HSE06 ΔSCF on r2SCAN geometries predicts that a Co-for-Ge substitution in rutile GeO2 (space group P42/mnm) (charge -1, atom: O with 2 Ge at 1.85 to 1.86 Å and 1 Co at 1.89 Å, 1.9 Å from the defect) (remark: such values missed their lab check) has an O 1s core-level binding energy shift from the defect-free crystal of -0.81 eV.
r2SCAN+rVV10 gives a short-circuited MoN(0001)/ZnO(0001)/MoN(0001) capacitor with a wurtzite film and Mo-terminated electrodes (8 cation planes thick, NiAs-type MoN strained to fit the film, single domain, planes counted from the interface that the polarization points away from) (remark: not checked against measurements; an interface reacted) a N(EF) in cation plane 7 of 0.017 per eV per cation and a N(EF) in cation plane 8 of 0.049 per eV per cation.